DFT results

Within r2SCAN+rVV10, calibrated, Ba4SnS5 in I4/m is found to have an isomer shift δ(¹¹⁹Sn) of 3.97 mm/s.

Within r2SCAN+rVV10, calibrated, Sn4SbSe7 in Cm (element: Sn) is found to have an isomer shift δ(¹¹⁹Sn) of 2.83 mm/s.